First-principles data

Cs2HfBr4ClI (I4mm) by GGA-PBEsol -> compression modulus 10 GPa
V4InC2Sb (P-6m2) by PET-OMAD-S (machine-learned potential) -> compression modulus 151 GPa
Ta5Re6Si (Cmmm) by PET-MAD-S 1.6 (machine-learned potential) -> compression modulus 209 GPa
KNaH2 (P4/mmm) by LDA -> compression modulus 21 GPa
MgTiCuIn (P4mm) by PET-OMat-S (machine-learned potential) -> compression modulus 76 GPa
Mn2Fe5Co (P-6m2) by MEAM (force field) -> compression modulus 170 GPa
LaSc2Al2 (P4/mbm) by GGA-PBEsol -> compression modulus 67 GPa
Nb3WMo2 (Cmmm) by GGA-PBEsol -> compression modulus 237 GPa
Co8Li3ZnGe4 (I4/mmm) by GGA-PBEsol -> compression modulus 139 GPa
Ti8Ta4CoNi3 (I4/mmm) by EAM (force field) (remark: doubtful: it relaxed to a cell whose proportions differ from the given one's by over 8%) -> compression modulus 123 GPa
TaSi2C3 (I-4m2) by GGA-PBEsol -> compression modulus 212 GPa
RuRh2Co (P4/mmm) by GGA-PBEsol -> compression modulus 279 GPa